First-principles data

When ZnSiAs2(100) [I-42d] covered by WP2(021) [Cmc2_1] is calculated with r2SCAN+rVV10 (remark: this method failed a lab check: work of separation), the work of separation is 1.30 J/m².
When Ca5Ga2As6 in Pbam is calculated with DFT (r2SCAN), the shear modulus is 37 GPa and the Young's modulus is 91 GPa.
We ran HSE06 with spin–orbit coupling on the interface of Ga0.6875In0.3125As with In0.1875Al0.25Ga0.5625As0.875Sb0.125, pseudomorphic on GaAs(001) and found that its electron barrier from the first layer into the second is 0.400 eV, its hole barrier from the first layer into the second is -0.0402 eV, its calculated first layer's gap is 0.878 eV and its calculated second layer's gap is 1.24 eV.
When Hf2N2S(01-11) [P-3m1] with a ThN(100) [Fm-3m] overlayer is calculated with r2SCAN+rVV10 with HSE06 band edges (remark: this method failed a lab check: a barrier's change between two metals on one substrate), the electron barrier is 0.0568 eV and the hole barrier is 1.69 eV.
We ran r2SCAN+rVV10 with HSE06 band edges on a film of GeTe(100) [Fm-3m] on SrCaSi(001) [Pnma], lattice match 2 and found that its valence offset (film less substrate) is 0.143 eV and its conduction offset (film less substrate) is -0.417 eV.
When a CoMn gate on a-Al2O3 is calculated with r2SCAN with HSE06 band edges (remark: a learned potential made the glass; doubtful), the hole barrier is 3.85 eV.
When the Rh2Si/BeTe(110) metal-semiconductor junction is calculated with r2SCAN with HSE06 band edges (remark: this method failed a lab check: a barrier's change between two contacts on one III–V crystal; this method failed a lab check: a barrier's change between two nitrides or other such compounds on Si or Ge), the electron barrier is 1.92 eV and the hole barrier is 0.489 eV.
We ran r2SCAN+rVV10 on Ge2Sb2Te5(0001) [P-3m1] covered by ZrB12(100) [Fm-3m] and found that its shortest distance across is 2.27 Å and its interface dipole is -0.309 eV.